Calculated properties

| Compound | Space group | Case | Theory | Result |
|---|---|---|---|---|
| CuAu-ordered AlGaAs2 | - | hydrogen replacing arsenic, ordered phase of the alloy | r2SCAN | shortest H–Al bond length, q = 0 1.83 Å; Δr(H) from the lattice site, q = 0 1.33 Å; shortest H–Al bond length, q = -2 1.62 Å; Δr(H) from the lattice site, q = -2 1.28 Å |
| In3AlAs4 | P-43m | H on As's site, an ordered alloy | r2SCAN+rVV10 | shortest H–Al bond length, q = +2 1.64 Å; Δr(H) from the lattice site, q = +2 0.76 Å; shortest H–Al bond length, q = 0 1.70 Å; Δr(H) from the lattice site, q = 0 1.29 Å |
| AlSb | F-43m | interstitial H | r2SCAN+rVV10 | shortest H–Al bond length, q = +1 1.75 Å; shortest H–Al bond length, q = -1 1.77 Å |
| B3 AlP | - | hydrogen replacing phosphorus | HSE06 | shortest H–Al bond length, q = 0 1.69 Å; Δr(H) from the lattice site, q = 0 1.36 Å; shortest H–Al bond length, q = -1 1.78 Å; Δr(H) from the lattice site, q = -1 1.27 Å |